Calculated properties

The point defect v_Sc[0] in AlN2Sc (No. 47) (+1.6% equibiaxial strain in (100) ∥ cubic {110}, supercell size: 64 atoms) was studied in HSE03 (remark: doubtful: the moment doesn't fit the electron count, so bands are partly filled on this k-mesh), where its calculated widest gap near the Fermi level equals 1.754 eV, its calculated gap between filled and empty levels equals 0.000 eV, its net spin moment of the cell equals 2.242 μB and its largest spin moment on one atom equals 0.280 μB.
Within HSE06, AlAs2Ga (No. 156) is found to have a calculated widest gap near the Fermi level of 1.671 eV and a calculated gap between filled and empty levels of 1.671 eV.